Simulation summary

| Crystal | Space group | System | Functional | Remark | Work function φ [eV] |
|---|---|---|---|---|---|
| CTa2 | - | (11-20) surface slab, about 8 Å thick | LDA | - | 3.91 |
| Nb2VAu | P4/mmm | (110) surface, 4.6 Å film | r2SCAN+SOC | - | 4.25 |
| Zr2PdAl | P4/mmm, No. 123 | (110)-oriented surface, 4.2 Å film | PBEsol | - | 3.81 |
| U2Co2Sn | P4/mbm, No. 127 | (100)-oriented surface, 3.6 Å film | PBEsol+SOC | - | 3.06 |
| In2Sn7 | P-31m, No. 162 | (10-10)-oriented surface, 14.8 Å film | LDA | - | 4.10 |
| Ti3Ru4Al | I4/mmm, No. 139 | (100)-oriented surface, 6.4 Å film | HSE06 | - | 4.54 |
| Pd2Bi | Cmc21, No. 36 | (110)-oriented surface, 10.1 Å film | r2SCAN | - | 4.30 |
| Mg5Sb | Cmmm, No. 65 | (100)-oriented surface, 4.4 Å film | PBEsol+D3(BJ) | - | 3.93 |
| Sr2NiH5 | I4mm, No. 107 | (100)-oriented surface, 10.3 Å film | SOGGA | - | 2.24 |
| CaTlTeI | R3m, No. 160 | atomically thin sheet, 3 layers | r2SCAN+rVV10 | doubtful | 6.13 |
| AgAl3 | Pmmn, No. 59 | (010)-oriented surface, 6.0 Å film | r2SCAN | - | 4.42 |
| La3RuSn | - | (010) surface slab, about 7 Å thick (on the ordered crystal's own axes), with Lu for the outermost La | HSE06 | - | 2.93 |